Calculated properties

Q: What does r2SCAN meta-GGA give for the random-alloy phase of LiNb₀.₃₇₅Ta₀.₆₂₅O₃ (R3c)?
A: The mean nearest neighbour distances (Nb–O) is 2.00 Å and the mean nearest neighbour distances (Ta–O) is 1.99 Å.

Task: estimate the r2SCAN+rVV10 with HSE06 band edges result for Se on the Sn site in orthorhombic tin monoselenide (Pnma) (remark: further charges may be stable).
Answer: transition level above valence band (0/-2) 0.67 eV and transition level below conduction band (0/-2) 0.38 eV

Q: What does r2SCAN+rVV10 with HSE06 band edges give for a W vacancy defect in ordered WSe₀.₅S₁.₅ (Pm) (1b position, fractional coordinates 0.49, 0.5, 1.0, optimal growth conditions for forming the defect) (remark: further charges may be stable)?
A: The formation energy with Fermi level at valence band top (charge -4) is 8.65 eV.

Q: What does HSE06 hybrid DFT give for Cu diffusing interstitially in gallium(III) oxide (Ga₂O₃) (C2/m) (β-phase, q=+2, unpaired electrons: 1)?
A: The migration barrier (along [0 1 0]) is 0.29 eV.

Task: estimate the r2SCAN with HSE06 band edges result for Zn-site Al in As₃LaZn₃ (Pnma) (4c site at fractional coordinates (0.05, 0.25, 0.77), growth optimized for forming this defect) (remark: further charges may be stable).
Answer: formation energy with Fermi level in mid gap 0.22 eV

Q: What does r2SCAN+rVV10 with HSE06 band edges give for interstitial S in SiS2 (P21/c)?
A: The unpaired electrons (charge +1) is 1, the unpaired electrons (charge 0) is 0.00 and the unpaired electrons (charge -2) is 0.00.

Task: estimate the r2SCAN+rVV10 with HSE06 band edges result for P-site N in P₄Sr₃ (Fdd2) (16b position, fractional coordinates 0.09, 0.17, 0.99, optimal growth conditions for forming the defect).
Answer: formation energy with Fermi level at valence band top (charge +2) 1.20 eV, formation energy with Fermi level at valence band top (charge +1) 1.27 eV and formation energy with Fermi level at valence band top (charge 0) 1.73 eV

Q: What does r2SCAN with HSE06 band edges give for O-site Cl in B₅O₁₂Tm₃ (Pmna) (4h position, fractional coordinates 0, 0.24, 0.93, optimal growth conditions for forming this defect)?
A: The formation energy with Fermi level at valence band top (charge +1) is -1.18 eV and the formation energy with Fermi level at valence band top (charge -1) is 10.62 eV.